hexagonal C(0001)/Ba$_2$TiO$_4$(001) interface
functional: r2SCAN+rVV10
remark: this method failed a lab check: work of separation
work of separation: 0.286 J/m²

cubic CdSe(110) contacted by PdHg(111)
functional: r2SCAN+rVV10 with HSE06 band edges
remark: this method failed a lab check: a barrier's change between two metals on one substrate
electron barrier: 0.260 eV
hole barrier: 1.13 eV

CuSe$_2$(010)/CaTi$_2$O$_4$(001) interface
functional: r2SCAN+rVV10
work of separation: 1.76 J/m²
shortest distance across: 2.83 Å
contact potential: 2.46 eV

Ag on InAlAs2(110)
functional: r2SCAN with HSE06 band edges
remark: this method failed a lab check: a barrier's change between two contacts on one III–V crystal; this method failed a lab check: a barrier's change between two nitrides or other such compounds on Si or Ge
electron barrier: 0.685 eV
hole barrier: 0.675 eV

Mo$_3$B$_2$(100)/MgV$_2$O$_6$(001) interface
functional: r2SCAN+rVV10
remark: this method failed a lab check: work of separation
work of separation: 1.91 J/m²

LaPd$_3$(100)/SnSe(010) (Cmcm) interface
functional: r2SCAN+rVV10
remark: this method failed a lab check: work of separation
work of separation: 1.70 J/m²

Cu(111) on AlF3(11−20) (rhombohedral trifluoride structure)
functional: r2SCAN+rVV10
spacing: 2.40 Å

WSi2N4 on In2Se3-oct
functional: r2SCAN+rVV10
binding energy: 16.8 meV/Å²
spacing: 3.41 Å
interface dipole: -0.536 eV

InAs/In$_{0.75}$Al$_{0.0625}$Ga$_{0.1875}$As heterojunction grown on InAs(001)
functional: HSE06 + spin-orbit coupling
electron barrier from the first layer into the second: 0.0873 eV
hole barrier from the first layer into the second: -0.0431 eV
theoretical first layer's gap: 0.300 eV
theoretical second layer's gap: 0.344 eV

CuTe(001)/6H SiC(0001)B interface
functional: r2SCAN+rVV10
shortest distance across: 2.64 Å
interface dipole: -0.610 eV

CuGaSe$_2$(103) contacted by TaO$_2$(100)
functional: r2SCAN+rVV10 with HSE06 band edges
remark: this method failed a lab check: a barrier's change between two metals on one substrate
electron barrier: 0.591 eV
hole barrier: 0.773 eV

Sr$_3$Ti$_2$O$_7$(001)/TiO$_2$(112) (I4$_1$/amd) interface
functional: r2SCAN+rVV10
work of separation: 0.763 J/m²
shortest distance across: 2.52 Å
interface dipole: -1.38 eV